Calculated properties

Task: estimate the GGA-PBEsol result for Ga3Al2Sb3Bi2 (R3m) (+1% biaxial strain in the (0001) plane).
Answer: strain normal to the (0001) plane -0.539 %

Task: estimate the GGA-PBE result for GePt<sub>6</sub>Si<sub>2</sub> (P-62m) (biaxially strained by +2% in the (0001) plane).
Answer: strain normal to the (0001) plane -3.212 %

Task: estimate the GGA-PBE result for B<sub>4</sub>Ga<sub>3</sub>InO<sub>12</sub> (R32) (biaxially strained by -2.4% in the (0001) plane).
Answer: strain normal to the (0001) plane 1.975 %

Task: estimate the GGA-PBE result for C<sub>6</sub>GeSi<sub>5</sub> (P3m1) (biaxially strained by -1.5% in the (0001) plane).
Answer: strain normal to the (0001) plane 0.317 %

Q: What does GGA-PBE give for alpha-C<sub>2</sub>SiTi<sub>3</sub> (biaxially strained by +0.8% in the (0001) plane)?
A: The strain normal to the (0001) plane is -0.454 %.

Q: What does GGA-PBEsol give for CHfNZr (R3m) (biaxially strained by -1.5% in the (0001) plane)?
A: The strain normal to the (0001) plane is 0.944 %.

Task: estimate the GGA-PBE result for 4H-carborundum (biaxially strained by +3% in the (0001) plane).
Answer: strain normal to the (0001) plane -0.524 %

Q: What does GGA-PBE give for TaNbCN (P3m1) (-1.2% biaxial strain in the (0001) plane)?
A: The strain normal to the (0001) plane is 1.208 %.

Q: What does GGA-PBEsol give for In2GaAlO6 (P-6m2, no. 187) (+0.5% isotropic strain within the (0001) plane)?
A: The strain normal to the (0001) plane is -0.458 %.

Q: What does GGA-PBEsol give for Li2TaNbO6 (R-3) (-1.5% biaxial strain in the (0001) plane)?
A: The strain normal to the (0001) plane is 1.102 %.

Q: What does GGA-PBEsol give for HfN<sub>6</sub>Nb<sub>2</sub>Ti<sub>2</sub>Zr (P3m1) (biaxially strained by +1.2% in the (0001) plane)?
A: The strain normal to the (0001) plane is -1.116 %.

Task: estimate the LDA result for HgZnS2 (P3m1) (-3% biaxial strain in the (0001) plane).
Answer: strain normal to the (0001) plane 2.397 %

Task: estimate the rev-vdW-DF2 result for Mo2Se3Te (P3m1) (-0.8% biaxial strain in the (0001) plane).
Answer: strain normal to the (0001) plane 0.364 %

Task: estimate the GGA-PBEsol result for C<sub>3</sub>NTi<sub>4</sub> (R-3m) (biaxially strained by -1.2% in the (0001) plane).
Answer: strain normal to the (0001) plane 0.634 %

Task: estimate the GGA-PBEsol result for C<sub>6</sub>NbTa<sub>2</sub>Ti<sub>3</sub> (P3m1) (biaxially strained by +0.8% in the (0001) plane).
Answer: strain normal to the (0001) plane -0.506 %

Q: What does GGA-PBE give for CaCo<sub>10</sub>Ti (P6/mmm) (biaxially strained by -3% in the (0001) plane) (remark: doubtful)?
A: The strain normal to the (0001) plane is 1.996 %.

Q: What does rev-vdW-DF2 give for Mo<sub>3</sub>Se<sub>2</sub>Te<sub>6</sub>W (P3m1) (biaxially strained by +1.5% in the (0001) plane)?
A: The strain normal to the (0001) plane is -0.726 %.

Task: estimate the r²SCAN result for delta3-molybdenum mononitride (biaxially strained by -1.5% in the (0001) plane).
Answer: strain normal to the (0001) plane 0.915 %

Q: What does GGA-PBEsol give for Ga<sub>4</sub>InN<sub>5</sub> (R-3m) (biaxially strained by +0.5% in the (0001) plane)?
A: The strain normal to the (0001) plane is -0.193 %.

Task: estimate the GGA-PBE result for aluminium oxide (R3m) (biaxially strained by -3% in the (0001) plane).
Answer: strain normal to the (0001) plane 1.460 %

Q: What does GGA-PBEsol give for SiGe (P63mc) (-1.5% biaxial strain in the (0001) plane)?
A: The strain normal to the (0001) plane is 0.589 %.

Q: What does PBE+D3(BJ) give for Nb<sub>2</sub>S<sub>3</sub>Se (P3m1) (biaxially strained by +1% in the (0001) plane)?
A: The strain normal to the (0001) plane is -0.541 %.

Task: estimate the GGA-PBEsol result for SnGeSeTe (R3m) (-3% biaxial strain in the (0001) plane).
Answer: strain normal to the (0001) plane 3.318 %

Q: What does GGA-PBEsol give for Cd2AsBr (P3m1) (-0.5% biaxial strain in the (0001) plane)?
A: The strain normal to the (0001) plane is 0.424 %.